Calculated properties

formula; symmetry; theory; remark; formation energy referenced to the P3121 phases of CdTe and CdS [meV per atom]
Cd6Te5S; I222, #23; optB88-vdW; doubtful: it includes the strain energy of another functional's geometry; 14.19